Formula  Space group  System  Functional  Remark  Result
formation of 2 O* from surface-bound O₂ on the (0001) facet of Ru with CO already adsorbed at an areal density of 5.9 nm⁻²  -  surface cell area 1.02 nm²  RPBE//rev-vdW-DF2  no saddle, as the path falls straight to the products  energy of the proposed path's top above the separately adsorbed products 3.45 eV
orthorhombic Hf0.5Zr0.5O2 between TiN(111) electrodes  -  O atom (bonded to 2 Hf at 2.03 to 2.05 Å and 1 Zr at 2.23 Å; 2.8 Å from the defect's centre; 4.2 Å into the orthorhombic Hf0.5Zr0.5O2 from the electrode's outer plane that the polarization points towards) at Al on Zr's site (2.8 Å into the orthorhombic Hf0.5Zr0.5O2 from the electrode's outer plane that the polarization points towards) in a stack  LAK ΔSCF on r2SCAN geometries  atoms' shifts narrowly missed their lab check; one small model of the interface; the stack's own moments are left out; the shift's zero is unsure by a few tenths of an eV  core-level O 1s binding-energy shift (relative to the mean line 3 to 5.5 Å from the metal in the orthorhombic Hf0.5Zr0.5O2 without the defect) -0.38 eV
GaAlAs2 (P-4m2) with Cd on 12.5% of the Al sites (1.4×10²¹ cm⁻³)  -  ordered alloy, periodic array of neutral dopants, at the undoped r2SCAN lattice, no spin-orbit coupling  HSE06 on r2SCAN geometries  not checked against measurements  Fermi level below the valence band edge 0.245 eV; Fermi level below the conduction band edge 1.933 eV
amorphous 2:1:3 indium-gallium-zinc oxide  -  In atom (bonded to 5 O; to 6 O without the defect; 2.48 Å from the defect) at an O vacancy holding one H (charge +1; as H on metal; the missing O was bonded to 2 In, 1 Ga and 1 Zn; nearest metals Ga at 1.7 Å, In at 2.2 Å, In at 2.5 Å, Zn at 2.5 Å and Ga at 3.2 Å)  HSE06 on r2SCAN geometries  such values missed their lab check, which had only other elements; a learned potential made the glass  quadrupole coupling C_Q of ¹¹⁵In 256 MHz
wurtzite GaN  P63mc  Nb on Ga's site, charge 0, spin 1, about C3v symmetry, nucleus: Nb with 4 N at 2.06 to 2.16 Å, part of the defect and with the most spin  HSE06 hybrid DFT  transition-metal guests' couplings missed their lab check; much of the isotropic part may be the PAW potential's error; the PAW potential put a test molecule's isotropic part far off; the orbital term is left out, and may be large  isotropic ⁹³Nb hyperfine coupling a -187 MHz
RhAl  Pm3̄m  one He atom captured by the Al monovacancy, He with 8 Rh and 6 Al neighbors  r2SCAN+rVV10 on rescaled r2SCAN geometries  not checked against measurements  binding energy of interstitial He to the vacancy (positive if they attract, without zero-point energy) 3.92 eV; binding energy of interstitial He to the vacancy (positive if they attract, with zero-point energy from r2SCAN) 3.95 eV
acid hydrolysis of the Si–Ge bond in the SiGe cluster model Si(GeH₃)₂(OH)-GeH₃ by aqueous H₃O⁺  -  reactants plus 3 explicit H2O, etchant conc. 1 M, direct non-adduct route  B3LYP-D4/C-PCM  this method missed its lab check; probably too high, as the hydronium must stay beside the bond; ωB97M-V's barriers for Ge and SiGe are far above those from measured etch rates  Gibbs energy rise at 25 °C (between the two points that set ωB97M-V's barrier) 147.6 kJ/mol
interstitial-type O defect near the boundary of non-crystalline Al₂O₃ on non-crystalline In₃GaZn₂O₈  -  2.4 Å into the amorphous In3GaZn2O8 from interface 1, bonded to 2 Ga + 1 O at charge +2, bonded to 2 Ga + 1 Zn at charge -2, Fermi level at the VBM of amorphous In3GaZn2O8, against O2 molecules  r2SCAN meta-GGA  one site in one model; the defect moves or rebonds away from this site; not checked against measurements  formation energy (charge +1) 0.97 eV; formation energy (charge 0) 1.21 eV